Computed values

Within WC, Al₄Cu (space group C2/m) (at 10 gigapascals) is found to have an average DOS within approximately ±0.2 eV of the Fermi level of 0.342 states/eV per atom.